Computed values

NbAsO4 (P21) by DFT-HSE06 → calculated least direct gap 4.10 eV, calculated band gap with spin-orbit coupling 3.98 eV
Cs3VO2S2 (Imm2) by DFT-HSE06 → calculated least direct gap 3.52 eV, calculated band gap with spin-orbit coupling 3.46 eV
BaAg2SiSe4 (I-42m) by DFT-HSE06 → calculated least direct gap 1.84 eV, calculated band gap with spin-orbit coupling 1.20 eV [lab value: band gap = 1.83 eV (tetragonal)]
Fe7O8 (P-1) by DFT-HSE06 → calculated least direct gap 1.48 eV
CsCeCu2Cl8 (C2/m) by DFT-HSE06 → calculated least direct gap 2.18 eV
AcP5 (P2_1/m) by DFT-r2SCAN → calculated least direct gap 0.78 eV, calculated band gap with spin-orbit coupling 0.12 eV
rhodium orthovanadate (RhVO4) (I4_1md) by DFT-HSE06 → calculated least direct gap 1.38 eV, calculated band gap with spin-orbit coupling 1.33 eV
Ba3Sb4Se9 (P2_1/c) by DFT-HSE06 → calculated least direct gap 1.51 eV, calculated band gap with spin-orbit coupling 1.35 eV, calculated least direct gap with spin-orbit coupling 1.43 eV
CdSnGeO5 (C2/c) by DFT-HSE06 → calculated least direct gap 3.50 eV, calculated band gap with spin-orbit coupling 3.48 eV, calculated least direct gap with spin-orbit coupling 3.50 eV
CsH2ICl8 (P-1) by DFT-HSE06 → calculated least direct gap 3.04 eV, calculated band gap with spin-orbit coupling 2.77 eV, calculated least direct gap with spin-orbit coupling 2.77 eV
C12H24Si3 (Fdd2) by DFT-HSE06 → calculated least direct gap 5.95 eV, calculated band gap with spin-orbit coupling 5.87 eV
TlSbO2 (C2/c) by r2SCAN+rVV10 → calculated least direct gap 2.36 eV, calculated band gap with spin-orbit coupling 1.29 eV
LiAgMnCl4 (Imma) by DFT-HSE06 → calculated least direct gap 4.57 eV
Na4LiCoF8 (Cmmm) by r2SCAN+U → calculated least direct gap 2.65 eV
ordered Na0.25Li0.75ZnF3 (Im-3) by DFT-HSE06 → calculated least direct gap 6.66 eV, calculated band gap with spin-orbit coupling 6.59 eV
Ce3O4Te (P4/mmm) by DFT-HSE06 → calculated least direct gap 0.45 eV